QSGW with the vertex run on monoclinic RuAsTe (space group #14) finished: band gap by QSGW with the vertex = 1.29 eV, least direct gap by QSGW with the vertex = 1.56 eV